First-principles data

- intermediate in the aqueous cleavage of the Si-H bond of SiH(SiH3)(OH)-H (a cluster model of silicon) by HF2⁻, 3 further explicit waters, etchant at 1 mol/L, associative path; at this point: adduct: B3LYP-D4/C-PCM Si–H distance to the leaving group 1.486 Å, new Si–F bond length 1.866 Å, bond angle between the newly attached and departing groups 88 deg